Simulation summary

- CaMnF$_6$ [#225], Ga$_\text{Mn}$, 1 out of 4: r²SCAN (remark: doubtful: the moment doesn't fit the electron count, so bands are partly filled on this k-mesh) calculated largest energy gap near the Fermi level 3.281 eV, calculated E$_{LUMO}$ − E$_{HOMO}$ 0.000 eV
- Y2Pt10Al3Ga [Amm2]: SOGGA11 (remark: doubtful: it includes the strain energy of another functional's geometry) ΔH$_{mix}$ relative to YPt$_5$Al$_2$ (I4/mmm) and YPt$_5$Ga$_2$ (I4/mmm) 0.794 meV atom⁻¹
- TaTiSi2, (11-20) film, about 7 Å thick ({110} on the underlying cubic axes), with Al for the outermost Si: r²SCAN+rVV10 near-Fermi-level density of states (DOS, window half-width ≈ 0.2 eV) 0.817 states/eV per atom
- (100)-oriented Ag$_7$Cu$_2$ surface [#12], 4.3 Å thick layer: HSE12s (remark: doubtful) near-Fermi-level density of states (DOS, window half-width ≈ 0.2 eV) 0.299 states/eV per atom